Computed values

ordered Si0.5Ge0.5 (space group Cm, monoclinic), uniaxial strain ∥ [010]: +1.2% | DFT-PBEsol | hole effective mass (harmonic mean over directions): 0.142 m_0 | E_strained − E_unstrained: 1.351 meV atom⁻¹ | uniaxial tensile stress (negative in compression): 1.668 GPa